DFT results

r2SCAN+rVV10 predicts that Li3Pb2Br7 (Cmc21) has a formation enthalpy of -1.3 eV atom⁻¹. DFT-r2SCAN gives Sr4PtAu3 (Pmm2) an average interband contribution to Im(ε) in the 800–2500 nm range of 15.